First-principles data

Calculations on the etch step *TaF + *F → TaF2(g) (the Ta is an adatom, and takes F from the terrace) on Ta(110) with 0.8 F per nm² on its terrace (1.23 nm² cell) with r2SCAN+rVV10 yield a Ta-F separation at the saddle point (bond formed in the reaction) of 2.98 Å, a Ta–F separation at the saddle point (shortest of 3 bonds broken in the reaction) of 1.99 Å, a length of the longest of 3 scissile Ta-F bonds in the transition-state geometry of 3.51 Å and a lower bound on the magnitude of the transition-state imaginary frequency of 191 cm^-1.